Crystal; Space group; System; Functional; DFT-PBEsol per-axis ⟨u²⟩^(1/2) of Cs at T = 0 K [angstrom]; DFT-PBEsol per-axis ⟨u²⟩^(1/2) of Cs at T = 298 K [angstrom]
CsPaSe₃; Pm-3m, No. 221; element: Cs; PBEsol, harmonic; 0.0518; 0.157